Calculated properties

Within DFT-HSE06, Mg₂Cd₂Hg₂S₄TeSe (space group #8) (SL with (m, n) = (1, 1)) is found to have an average bond length from Cd to its 4 closest atoms of 2.616 Å and an average bond length from Hg to its 4 closest atoms of 2.615 Å.

BeMgCdSSe2 (space group Pmm2) (1 + 1 superlattice) was studied in DFT-HSE06, where its average bond length from Cd to its 4 closest atoms equals 2.599 Å.